Simulation summary

elementary step CH$_2$C(O)CHCC* + * → CH$_2$CCHCC* + O* on NiAl(100) with Al termination / RPBE//rev-vdW-DF2 (remark: no saddle was found on the path) / energy of the highest point on the proposed path relative to the adsorbed reactant: 0.72 eV
Cu(CH$_3$C(O)CHC(CH$_2$)O)* ⟶ Cu* + CH$_3$C(O)CHC(CH$_2$)O* over the mixed Al/Cu termination of θ-phase CuAl$_2$(101) / rev-vdW-DF2 (remark: this method missed its lab check; no saddle, as the path falls straight to the products) / energy of the highest point on the proposed path relative to the adsorbed reactant: 0.18 eV
surface reaction N$_2$O_ads → NO_ads + N_ads on Mo(110) with 10.7 × 10¹⁴ cm⁻² of preadsorbed O, slab cell with a surface area of 1.12 nm² / rev-vdW-DF2 (remark: this method missed its lab check on clean surfaces' barriers; the layer rearranges into a higher form than its reference, and a lower one may exist; an adsorbed state may be short-lived; it may split as it lands; the layer has a lower arrangement that the search missed; the barrier may be far too high, as the path may not begin at the reactant's lowest pose; the barrier may be far too high, as the top wasn't joined to the reactant; no saddle, as the path falls straight to the products) / energy of the highest point on the proposed path relative to the adsorbed reactant: 0.65 eV
the reaction MoF5* → MoF4* + F* on Si-terminated tetragonal MoSi2(112) precovered with 3.2 N(CH3)2 per nm², 1.24 nm² cell / rev-vdW-DF2 (remark: this method missed its lab check on clean surfaces' barriers; an adsorbed state may be short-lived; it may split as it lands; no saddle, as the path falls straight to the products; further bonds break past the saddle) / energy of the highest point on the proposed path relative to the adsorbed reactant: 0.18 eV
the reaction (CH3)2NNH2* → N(CH3)2* + NH2* on Pt(111) / optB88-vdW//rev-vdW-DF2 (remark: the same calculation in rev-vdW-DF2 missed its lab check; no saddle was found on the path) / energy of the highest point on the proposed path relative to the adsorbed reactant: 0.57 eV / top of the proposed energy profile, with the gas-phase reactant as the zero of energy: -1.20 eV
Si$_3$H$_8$(ads) → SiH$_3$SiH$_2$(ads) + SiH$_3$(ads) on Si-terminated WSi$_2$(112) (tetragonal phase) precovered with 9.6×10¹⁴ CO per cm², slab cell with a surface area of 1.24 nm² / rev-vdW-DF2 (remark: this method missed its lab check on clean surfaces' barriers; the surface itself rearranges; the layer rearranges into a lower form than its reference; the layer has a lower arrangement that the search missed; counts from the reactant's rearranged layer; the search may have missed a lower arrangement of the layer; may include a further rebuilding of the surface; the layer is metastable; a lower path may have been missed; no saddle, and the path may rise further) / energy of the highest point on the proposed path relative to the adsorbed reactant: 2.77 eV
the reaction AlCpI2* → AlCpI* + I* on Al/Ir-terminated IrAl(110) / optB88-vdW//rev-vdW-DF2 (remark: the same calculation in rev-vdW-DF2 missed its lab check; an adsorbate's ring lies on the surface, and has nearly left its metal; no saddle was found on the path) / energy of the highest point on the proposed path relative to the adsorbed reactant: 0.29 eV
BH$_3$* → BH$_2$* + H* on acac-precovered Ir(111) (3.1 acac/nm²), 1.61 nm² cell, acac: acetylacetonate / RPBE//rev-vdW-DF2 (remark: an adsorbed state may be short-lived; the layer has a lower arrangement that the search missed; the search may have missed a lower arrangement of the layer; no saddle was found on the path; further bonds break past the saddle; the top lies below the separated reactants or products) / energy of the highest point on the proposed path relative to the adsorbed reactant: 0.16 eV
the reaction CH3CCH2* → CH3CCH* + H* on Si/Ti-terminated Ti5Si3(0001) / RPBE//rev-vdW-DF2 (remark: the program warned about an electronic state; no saddle, as the path falls straight to the products; the top lies below the separated reactants or products) / energy of the highest point on the proposed path relative to the adsorbed reactant: -0.02 eV
SiBrI$_3$* ⟶ SiBrI$_2$* + I* on the Si-terminated ZrSi$_2$(021) surface (c < a < b) / RPBE//rev-vdW-DF2 (remark: an adsorbed state has a lower form, perhaps behind a barrier; no saddle, as the path falls straight to the products; the reactant is unbound in this method, so this means little; the top lies below the separated reactants or products) / energy of the highest point on the proposed path relative to the adsorbed reactant: -0.37 eV
reaction Si3H8* → SiH3SiH2* + SiH3* on Ni/Si-terminated NiSi(111) precovered with 1.9 Me-amd per nm², 1.54 nm² cell, Me-amd: N,N'-dimethylacetamidinate / r2SCAN+rVV10//rev-vdW-DF2 (remark: the same calculation in rev-vdW-DF2 missed its lab check on clean surfaces' barriers; the layer rearranges into a higher form than its reference, and a lower one may exist; an adsorbed state may be short-lived; it may split as it lands; the search may have missed a lower arrangement of the layer; the barrier may be far too high, as the top wasn't joined to the reactant; no saddle, as the path falls straight to the products) / energy of the highest point on the proposed path relative to the adsorbed reactant: 0.51 eV
surface reaction SiH$_4$_ads → SiH$_3$_ads + H_ads on Ru(10$\bar{1}$5) with 5.9 × 10¹⁴ cm⁻² of preadsorbed Si, slab cell with a surface area of 1.35 nm² / r2SCAN+rVV10//rev-vdW-DF2 (remark: the same calculation in rev-vdW-DF2 missed its lab check on clean surfaces' barriers; it may split as it lands; no saddle was found on the path) / energy of the highest point on the proposed path relative to the adsorbed reactant: 0.00 eV
elementary step CoH(PF$_3$)$_4$* → Co(PF$_3$)$_4$* + H* on CoSi(100) (Co/Si termination, Si precoverage 12.8 nm⁻²), slab cell with a surface area of 1.56 nm² / RPBE//rev-vdW-DF2 (remark: no saddle was found on the path; the reactant is unbound in this method, so this means little) / energy of the highest point on the proposed path relative to the adsorbed reactant: 0.58 eV